Computed values

Ga2Ti2Hf (space group P4/mbm)
functional: r²SCAN
formation energy per atom: -0.48 eV atom⁻¹